Calculated properties

With DFT-r2SCAN, we obtain for cubic Fr2BaSrF6 (space group Fm-3m, No. 225) ((111)-plane biaxial strain: +2%, cell clamped out of plane) (remark: without LO-TO splitting) a maximum zone-center phonon frequency (no LO-TO splitting) of 403 cm^-1.
With DFT-PBEsol, we obtain for tetragonal KLi2VO4 (space group I-42m, No. 121) (at 2.5 GPa) (remark: without LO-TO splitting) a maximum zone-center phonon frequency (no LO-TO splitting) of 827 cm^-1.
With DFT-PBEsol, we obtain for LiAgCdSiSe3Te (space group P1) (remark: without LO-TO splitting) a maximum zone-center phonon frequency (no LO-TO splitting) of 410 cm^-1.
Calculations on orthorhombic Mg4SSe3 (space group Pmmm, No. 47) with DFT-r2SCAN (remark: without LO-TO splitting) yield a maximum zone-center phonon frequency (no LO-TO splitting) of 302 cm^-1.
Calculations on tetragonal Zr2InAl (space group P4/mmm, No. 123) (ε_biax = +1% in the (100) plane) with PET-MAD-S 1.6 (machine-learned potential) (remark: without LO-TO splitting) yield a maximum zone-center phonon frequency (no LO-TO splitting) of 304 cm^-1.
Calculations on KAsO3 (space group R-3) with DFT-PBEsol (remark: without LO-TO splitting) yield a maximum zone-center phonon frequency (no LO-TO splitting) of 712 cm^-1.
With CHGNet 0.3.0+D3(BJ) (machine-learned potential), we obtain for triclinic Nb2O2IBr3 (space group P1, No. 1) (+1% [010] uniaxial strain) (remark: without LO-TO splitting) a maximum zone-center phonon frequency (no LO-TO splitting) of 427 cm^-1.
Calculations on tetragonal Ca4ZnO5 (space group I4, No. 79) ([001], [110] shear strain component = +1.8%) with DFT-PBEsol (remark: without LO-TO splitting) yield a maximum zone-center phonon frequency (no LO-TO splitting) of 440 cm^-1.
Calculations on B2AsN (space group P-4m2) with GFN1-xTB (tight binding) (remark: without LO-TO splitting) yield a maximum zone-center phonon frequency (no LO-TO splitting) of 851 cm^-1.
With rVV10, we obtain for rhombohedral Ge3TeSe8 (space group R-3m, No. 166) (in the Sn3TeSe8 lattice) (remark: without LO-TO splitting) a maximum zone-center phonon frequency (no LO-TO splitting) of 223 cm^-1.
With DFT-r2SCAN, we obtain for rhombohedral SrCaSSe (space group R3m, No. 160) (remark: without LO-TO splitting) a maximum zone-center phonon frequency (no LO-TO splitting) of 235 cm^-1.
With SevenNet-l3i5 (machine-learned potential), we obtain for tetragonal HfRh2Ni (space group P4/mmm, No. 123) (remark: without LO-TO splitting) a maximum zone-center phonon frequency (no LO-TO splitting) of 234 cm^-1.
With rVV10, we obtain for tetragonal InAlP2 (space group I-42d, No. 122) (ε_biax = -1.5% in the (001) plane) (remark: without LO-TO splitting) a maximum zone-center phonon frequency (no LO-TO splitting) of 433 cm^-1.
With DFT-PBEsol, we obtain for L12 Pd3Sn (space group Pm-3m, No. 221) (ε_biax = +1.5% in the (111) plane) (remark: without LO-TO splitting) a maximum zone-center phonon frequency (no LO-TO splitting) of 202 cm^-1.
With MACE-MPA-0 (machine-learned potential), we obtain for tetragonal MgSr2Zn (space group P4/mmm, No. 123) (remark: without LO-TO splitting) a maximum zone-center phonon frequency (no LO-TO splitting) of 149 cm^-1.
With DFT-HSE06, we obtain for rhombohedral GaInS2 (space group R-3m, No. 166) (remark: without LO-TO splitting) a maximum zone-center phonon frequency (no LO-TO splitting) of 305 cm^-1.